{"formula": "otherwise Cl-saturated Ge(001)(2×1)", "case": "reaction SnCl4(g) → SnCl3* + Cl* (dissociative adsorption) at the two atoms of one dimer (bare Ge and bare Ge), 2.56 nm² cell", "xc": "HSE06-D3(BJ)//r²SCAN+rVV10", "remark": "not checked against measurements", "adsorption energy before reaction (negative if bound) [eV]": -0.87, "reaction energy (from the separated reactants to the product) [eV]": -2.07}
{"formula": "alpha-cristobalite SiO2 (101) surface, single silanol coverage 4.9 /nm²", "case": "reaction O-VO(OiPr)2* + H2O → O-VO(OH)(OiPr)* + iPrOH (co-reactant's ligand exchange; following O-H* + VO(OiPr)3 → O-VO(OiPr)2* + iPrOH; the grafted V is bonded to one O of the surface), 1.63 nm² cell", "xc": "rev-vdW-DF2//r²SCAN+rVV10", "remark": "not checked against measurements; the reference surface relaxed to a lower form", "adsorption energy before reaction (negative if bound) [eV]": -0.66, "reaction energy (from the separated reactants to the separated products) [eV]": 0.33, "reaction energy (from the separated reactants to the separated products, at the best site found) [eV]": 0.27, "reaction energy (from the separated reactants to the adsorbed products, before desorption) [eV]": -0.47, "desorption energy of the gaseous product [eV]": 0.80}